{"compound": "alpha-quartz silica", "space_group": "P3221, No. 154", "system": "hydrogen–gallium defect pair (H(i)–Ga(Si)), charge +1, spin 1/2, about C1 symmetry, nucleus: Si with 4 O at 1.58 to 1.70 Å, 1.7 Å from the atom with the most spin", "method": "PBEsol on HSE06 geometries", "remark": "HSE06, which gave the structure, may spread the hole too far; the isotropic part lacks core polarization", "²⁹Si a_iso [MHz]": 21.5, "²⁹Si anisotropic hyperfine parameter b (with A∥ = a + 2b) [MHz]": 0.20}
{"compound": "4H-silicon carbide", "system": "titanium at an interstitial site, 4H polytype, charge +2, spin 1, about C3v symmetry, nucleus: Si with 4 C at 1.84 to 1.97 Å and 1 Ti at 2.52 Å, 2.52 Å from the atom with the most spin, mean of 3 alike", "method": "r²SCAN on HSE06 geometries", "remark": "the isotropic part lacks core polarization", "²⁹Si a_iso [MHz]": 9.51, "²⁹Si anisotropic hyperfine parameter b (with A∥ = a + 2b) [MHz]": 0.28}
{"compound": "silicon (Si)", "system": "substitutional gold, charge +1, spin 1, about Cs symmetry, nucleus: Si with 4 Si at 2.34 to 2.36 Å, 3.88 Å from the atom with the most spin, mean of 2 alike", "method": "HSE", "remark": "the ground state is unsure; the isotropic part lacks core polarization", "²⁹Si a_iso [MHz]": -4.70, "²⁹Si anisotropic hyperfine parameter b (with A∥ = a + 2b) [MHz]": -2.09}
{"compound": "β-silicon nitride", "system": "manganese substitutional on silicon, charge +1, spin 1, about Cs symmetry, nucleus: Si with 4 N at 1.72 to 1.75 Å, 2.95 Å from the atom with the most spin, mean of 2 alike", "method": "DD-PBE0 on HSE06 geometries", "remark": "the isotropic part lacks core polarization", "²⁹Si a_iso [MHz]": -7.63, "²⁹Si anisotropic hyperfine parameter b (with A∥ = a + 2b) [MHz]": -1.08}
{"compound": "sinoite (disilicon dinitride oxide)", "system": "vacancy–carbon defect pair (V(O)–C(N)), charge 0, spin 1/2, about C1 symmetry, nucleus: Si with 3 N at 1.74 to 1.76 Å, 3.9 Å from the atom with the most spin", "method": "HSE", "remark": "the isotropic part lacks core polarization", "²⁹Si a_iso [MHz]": -33.0, "²⁹Si anisotropic hyperfine parameter b (with A∥ = a + 2b) [MHz]": -2.67}